Simulation summary

Compound & Case & Theory & Remark & Result \\
\hline
Si substituting for Ti at the coincidence interface of C54 TiSi$_2$(001) with N-terminated wurtzite AlN(000$\bar{1}$) & substituting on the most compressed Ti site, one antisite atom per 0.79 nm², matched at 4:9 surface cells, rotated by 0.1°, AlN strained by 2.5% and 1.9%, with a the shortest axis and c the longest & DFT-r2SCAN & not checked against measurements; an idealized interface, with no sites tried inside the AlN & segregation energy relative to a substitutional site in bulk TiSi$_2$ (negative = favorable segregation) -2.92 eV \\
Zn on the Si site at the (131) twin boundary in C54 TiSi$_2$ & one solute atom per 0.73 nm², with a the shortest axis and c the longest & RPBE & not checked against measurements & lowest segregation energy, referenced to a substitutional site in bulk TiSi$_2$ (negative values favour segregation) -0.46 eV \\
Sb in place of Si at the coincidence-lattice heterointerface of C54 TiSi$_2$(001) and body-centred cubic Ta(110) & substituting on the most compressed Si site, one solute atom per 1.18 nm², matched at 6:15 surface cells, rotated by 10.7°, Ta strained by 1.6% and 0.2%, with a the shortest axis and c the longest & DFT-r2SCAN & not checked against measurements; an idealized interface, with no sites tried inside the Ta & segregation energy relative to a substitutional site in bulk TiSi$_2$ (negative = favorable segregation) 0.44 eV \\
substitutional Ni_Ti at the coincidence-site interface of C54-structure TiSi$_2$(001) with a graphene bilayer & substituting on the most compressed Ti site, one solute atom per 0.59 nm², matched at 1:4 surface cells, rotated by 0.1°, graphene strained by -2.8% and -3.4%, with a the shortest axis and c the longest & r2SCAN+rVV10 & not checked against measurements; an idealized interface, with no sites tried inside the graphene & segregation energy relative to a substitutional site in bulk TiSi$_2$ (negative = favorable segregation) -0.11 eV \\